Simulation summary

[r2SCAN with semicore states] amorphous indium-gallium oxide (1:1 In:Ga), O atom (bonded to 3 In and 1 Ga at 1.87 to 2.39 Å), sample 7, generated by quenching, no defect introduced (remark: such values missed their lab check; a learned potential made the glass): quadrupole coupling C_Q of ¹⁷O = -3.36 MHz